First-principles data

Calculations on Ir-193 Moessbauer spectrometry of Ba3 Ir1 Li1 O9 Ru1 (space group P63mc) with r²SCAN yield a QS(Ir) of -0.17 mm/s, a V_zz at the Ir nucleus of -1.08 ×10²¹ V/m² and an asymmetry parameter η of the Ir EFG tensor of 0.00.

With r²SCAN, we obtain for Ag1 P14 Sn1 (space group Pnma) a convex hull distance ΔE_hull of 19 meV per atom.

Calculations on Ni incorporated on the Hf sublattice (Ni_Hf) in orthorhombic-I hafnium(IV) oxide (space group Pbca) (under the most favorable growth conditions for the defect) with r²SCAN with HSE06 band edges (remark: further charges may be stable) yield a ΔE_f(q = -2) with the Fermi energy at the VBM of 6.48 eV, a ΔE_f(q = -3) with the Fermi energy at the VBM of 11.79 eV and a ΔE_f(q = -4) with the Fermi energy at the VBM of 16.99 eV.

Calculations on iron tetraphosphide (space group C2221) with GW (G₀W₀@r²SCAN) yield a calculated bandgap of 1.22 eV. In the lab, FeP4 (monoclinic, P21/c) shows a band gap of 0.32 eV (300 K, thermal gap, twice the resistivity activation energy, resistivity vs temperature).

Calculations on Au2 Ni1 Pt8 (space group C2/m) with r²SCAN yield a magnitude of e²qQ/h at the Au site of 31.6 MHz and an Au NQR frequency ν_NQR (highest line) of 17.1 MHz.

Calculations on Ba5 Bi3 (space group P63/mcm) with r²SCAN+rVV10 yield an electron eff. mass (ab plane) of 0.87 m₀ and an electron effective mass along c of 0.37 m₀.

With r²SCAN, we obtain for Au1 Co2 Fe1 N1 (space group P4/mmm) a V_zz at the Au nucleus of 2.14 ×10²¹ V/m², an asymmetry parameter η of the Au EFG tensor of 0.00, a magnitude of e²qQ/h at the Au site of 28.3 MHz and an Au NQR frequency ν_NQR (highest line) of 14.2 MHz.

With r²SCAN, we obtain for La12 Mg3 Sc1 (space group P4/mmm) a V_zz at the Sc nucleus of -0.47 ×10²¹ V/m², a magnitude of e²qQ/h at the Sc site of 2.48 MHz and a Sc NQR frequency ν_NQR (highest line) of 0.532 MHz.

With r²SCAN, we obtain for a neutral vacant Ta site (Va_Ta) in C15 TaV2 (under tantalum-rich conditions) (remark: ends as V on Ta's site beside a vacancy of V) a total magnetic moment change ΔM of 0.3 μ_B.

With r²SCAN + SOC, we obtain for Cl6 Mn1 Tl2 (space group Fm-3m) an orbital moment per Mn atom (M ∥ c) of 0.003 μ_B and an orbital moment per Mn atom (M ∥ a) of 0.003 μ_B.

With r²SCAN, we obtain for Au2 Gd2 In3 Ir1 Y1 (space group Amm2) a magnitude of e²qQ/h at the Au site of 368 MHz and an Au NQR frequency ν_NQR (highest line) of 185 MHz.

Calculations on Ta incorporated on the Al sublattice (Ta_Al) in alpha-aluminum(III) oxide (space group R-3c) (under the most favorable growth conditions for the defect) with r²SCAN with HSE06 band edges yield a ΔE_f(q = +1) with the Fermi energy at the VBM of -1.63 eV.

With r²SCAN + SOC, we obtain for Fe1 Ni2 Ti1 (space group P4/mmm) an orbital moment per Fe atom (M ∥ c) of 0.049 μ_B, an orbital moment per Ni atom (M ∥ c) of 0.019 μ_B, an orbital moment per Fe atom (M ∥ a) of 0.044 μ_B and an orbital moment per Ni atom (M ∥ a) of 0.018 μ_B.

Calculations on Au-197 Moessbauer spectrometry of Au2 F8 Zn1 (space group P4/mcc) with r²SCAN yield a QS(Au) of -2.54 mm/s, a V_zz at the Au nucleus of -23.8 ×10²¹ V/m² and an asymmetry parameter η of the Au EFG tensor of 0.15.

With r²SCAN with HSE06 band edges, we obtain for vanadium incorporated on the Mg sublattice in parascandolaite (potassium trifluoromagnesate) (under the most favorable growth conditions for the defect) a ΔE_f(q = +3) with the Fermi energy at the VBM of -8.47 eV, a ΔE_f(q = +2) with the Fermi energy at the VBM of -8.00 eV, a ΔE_f(q = +1) with the Fermi energy at the VBM of -5.36 eV, a ΔE_f(q = 0) with the Fermi energy at the VBM of 0.05 eV and a ΔE_f(q = -1) with the Fermi energy at the VBM of 10.54 eV.

Calculations on Sb2Te2Se/BiI3 bilayer with HSE06 with a spin-orbit shift yield a calculated bandgap of BiI3 of 2.035 eV and a calculated bandgap of Sb2Te2Se of 0.762 eV.